NaGd4S5 [I4/m, No. 87] by r2SCAN -> volume 21.9 Å³/atom
Sc4Os7Ge6 [Im-3m, No. 229] by r2SCAN -> shear modulus 91 GPa, Young's modulus 237 GPa
Ba2PBr [R-3m, No. 166] by the RPA on formation and cohesion (on r2SCAN's orbitals) -> cohesive energy by the RPA 3.85 eV per atom, formation energy by the RPA -1.83 eV per atom
BaW2TeO9 [P21] by r2SCAN -> energy of formation -2.29 eV/atom
Ba2ZnAs2 [Ibam, No. 72] by HSE06 -> calculated band gap 1.21 eV
CsY2CuSe4 [Cmcm, No. 63] by r2SCAN -> volume 27.4 Å³/atom
MgSiAsP [Cc, No. 9] by HSE06 -> calculated least direct gap 1.83 eV
SrCd2P2 [P-3m1, No. 164] by r2SCAN -> volume 24.0 Å³/atom
KPaAs2 [R-3m, No. 166] by r2SCAN -> volume 30.0 Å³/atom
AcOF [F-43m, No. 216] by HSE06 -> calculated least direct gap 6.52 eV
As4S3 [Pnma, No. 62], (210) surface by r2SCAN+rVV10 -> surface energy 0.17 J/m2
Na2CrF4 [P21/c, No. 14] by HSE06 -> calculated least direct gap 3.82 eV, density 3.16 g/cm³, energy above competing phases 27 meV/atom
MgGa2GeN4 [I-42m], (102) surface by r2SCAN -> ionization energy 5.26 eV
BiV5O10 [P1, No. 1] by r2SCAN+U -> volume 11.4 Å³/atom
Ba2Ni5Ge4 [C2/m, No. 12] by r2SCAN -> net moment 0.00 μB/atom
Ni3Fe2(SeO3)6·2H2O [P-1, No. 2] by r2SCAN+U+rVV10 -> exfoliation energy 38.7 meV/Å²